{"compound": "InBi₃Se₆", "space_group": "P2₁/m", "system": "bromine replacing selenium (site 2 of 6), 1 in 24", "method": "r2SCAN+D3(BJ)-ATM", "remark": "doubtful", "substitution energy [eV]": -0.46}
{"compound": "Ni₄YCaSi₄", "space_group": "Cmmm", "system": "gold replacing nickel, 1 in 12", "method": "DFT-PBEsol", "substitution energy [eV]": 0.68}
{"compound": "Pd7Sn", "space_group": "Fm-3m", "system": "In substituting for Sn, 1 in 4", "method": "BEEF-vdW", "substitution energy [eV]": 0.30}
{"compound": "RuLaBa₂O₆", "space_group": "P-1", "system": "iridium replacing ruthenium, 1 in 4", "method": "BLYP", "remark": "not the ground state; doubtful: it includes the strain energy of another functional's geometry", "substitution energy [eV]": 0.78}